crystal  space group  system  functional  result
CdZnO2  Cm  -0.75% biaxial strain in the (001) plane  GGA-PBE  unit cell dimension a 12.55 Å; cell length b 3.418 Å; lattice parameter c 8.355 Å; density 6.011 g/cm³; average nearest-neighbor distance 2.067 Å; shortest O–X distance (X in the first shell) 2.003 Å
tetragonal barium tin titanium oxide (Ba2SnTiO6)  P4/mmm, tetragonal  +0.5% biaxial strain in the (110) plane  GGA-PBEsol  unit cell dimension a 4.060 Å; lattice parameter c 8.116 Å; density 6.667 g/cm³; average nearest-neighbor distance 2.165 Å; shortest Ba–X distance (X in the first shell) 2.824 Å; d_max from Ba to its first coordination shell 2.917 Å
CoAg2Cu  P2/m  -  GGA-PBEsol  unit cell dimension a 4.680 Å; cell length b 2.663 Å; lattice parameter c 4.768 Å; density 10.06 g/cm³; average nearest-neighbor distance 2.663 Å; lattice parameter β (conventional cell) 110.1 deg
hexagonal ZrSiC2  P63mc, hexagonal  -  GGA-PBEsol  unit cell dimension a 3.357 Å; lattice parameter c 10.82 Å; density 4.507 g/cm³; average nearest-neighbor distance 1.951 Å; shortest Si–X distance (X in the first shell) 1.856 Å; d_max from Si to its first coordination shell 2.003 Å